Simulation summary

Formula & Symmetry & Case & Functional & Remark & Substitution energy [eV] \\
\hline
defect chalcopyrite HgGa$_{2}$Se$_{4}$ & - & S on the Se site (SSe), on 1 of 20 sublattice sites & PBEsol & - & -0.1 \\
ordered Ta$_{0.5}$Nb$_{0.5}$Co$_{3}$ & #225 & Zr on the Ta site (ZrTa), on 1 of 4 sublattice sites & r2SCAN+rVV10 & doubtful: it includes the strain energy of another functional's geometry & 0.3 \\
Si2GeSn & R3m & B substituting for Si (next to 1 Ge and 3 Sn), 1 in 14 & PET-OMat-S (machine-learned potential) & - & 0.5 \\
SnSi$_{6}$C & #1 & Al on the Sn site (AlSn), on 1 of 4 sublattice sites & r²SCAN & doubtful: it includes the strain energy of another functional's geometry & -0.5 \\
ordered Mg$_{0.5}$Hg$_{0.5}$Te$_{0.25}$Se$_{0.75}$ & #160 & I on the Se site (ISe) (site 2 of 3), on 1 of 12 sublattice sites & LDA & doubtful: it includes the strain energy of another functional's geometry & 0.1 \\
Hf$_{3}$InN$_{4}$ & #221 & Zr on the Hf site (ZrHf), on 1 of 24 sublattice sites & PBEsol & doubtful & -0.2 \\
In3NPAs & P3m1 & S substituting for N, 1 in 4 & PBE & - & -2.6 \\
hcp Cd & P63/mmc & Ga substituting for Cd, 1 in 36 & r²SCAN & doubtful: it includes the strain energy of another functional's geometry & 0.4 \\
RuCo$_{5}$Al$_{6}$ & #123 & Fe on the Co site (FeCo) (site 1 of 3), on 1 of 10 sublattice sites & LDA & doubtful: it includes the strain energy of another functional's geometry & 0.5 \\
Ga$_{3}$Te$_{4}$ & #141 & Ge on the Ga site (GeGa) (6-fold site), on 1 of 12 sublattice sites & r²SCAN & doubtful: it includes the strain energy of another functional's geometry & 0.5 \\
ordered Cd$_{0.5}$Zn$_{0.5}$Se$_{0.5}$Te$_{0.5}$ & #160 & Ga on the Zn site (GaZn), on 1 of 7 sublattice sites & LDA & - & 0.8 \\
Hf2GaSb3 & P-4m2 & Hg substituting for Ga, 1 in 4 & PBE & doubtful: it includes the strain energy of another functional's geometry & 0.9 \\
C11b FeAl$_{2}$ & - & Ga on the Al site (GaAl), on 1 of 18 sublattice sites & PET-OMat-S (machine-learned potential) & - & 0.5 \\
H$_{2}$CoO$_{2}$ & #12 & Ag on the Co site (AgCo), on 1 of 6 sublattice sites & r2SCAN+rVV10 & - & 2.3 \\
2H-MoS2 & P63/mmc & W substituting for Mo, 1 in 8 & r2SCAN+rVV10 & doubtful: it includes the strain energy of another functional's geometry & 0.2 \\
ordered Li$_{0.8}$Na$_{0.2}$F & #139 & Cd on the Li site (CdLi) (site 1 of 2), on 1 of 20 sublattice sites & LDA & doubtful: it includes the strain energy of another functional's geometry & 6.0 \\
ZrSnS$_{2}$Se$_{2}$ & #156 & Bi on the Sn site (BiSn), on 1 of 4 sublattice sites & PBE+D3(BJ) & - & 1.1 \\
antifluorite Rb2Te & Fm-3m & S substituting for Te, 1 in 8 & r²SCAN & - & 0.2 \\
Pd$_{2}$Si & #225 & Au on the Pd site (AuPd), on 1 of 16 sublattice sites & r²SCAN & - & 1.2 \\
ordered CuCl$_{0.75}$Br$_{0.25}$ & #156 & S on the Cl site (SCl) (site 3 of 3), on 1 of 12 sublattice sites & PET-MAD-S 1.6 (machine-learned potential) & - & 0.3 \\
MoCoSi & #216 & Nb on the Mo site (NbMo), on 1 of 8 sublattice sites & PBEsol & - & -1.3 \\
chalcopyrite CuAlSe$_{2}$ & - & Te on the Se site (TeSe), on 1 of 16 sublattice sites & PBEsol & - & 0.8 \\
Ge3SSeTe & Cm & Bi substituting for Ge (next to 3 Se and 3 Te), under -1.5% of biaxial strain in the (11-20) plane, 1 in 12 & PET-MAD-S 1.6 (machine-learned potential) & - & 0.2 \\
ThTiB4 & Cmmm & Lu substituting for Th, 1 in 4 & SevenNet-0 (machine-learned potential) & - & -0.1 \\